DFT results

1. Mg2MoPd9 (No. 123), Cd_{Mg} center, 1/8 substitution: r2SCAN lattice constant a 3.908 Å, unit-cell edge length c 11.90 Å, average bond length at the dopant site (12 nearest neighbors) 2.822 Å, change in cell volume per atom 0.409 %
2. Mn2Ni5Ge (No. 55): PBEsol lattice constant a 5.005 Å, lattice constant b 9.942 Å, unit-cell edge length c 3.634 Å